| Compound | Functional | Nearest Mo neighbor distance at the minimum-energy binding site [Å] | Perpendicular height over the clean surface's highest atom, in the most favorable site [Å] | Bader partial charge at the energetically preferred site [e] | Magnitude of the adatom's Hirshfeld magnetic moment (spin only) at the lowest-energy site [μ_B] |
|---|---|---|---|---|---|
| a single Zr adatom on Mo(100) | DFT-PBEsol | 2.68 | 1.58 | 0.55 | 0.00 |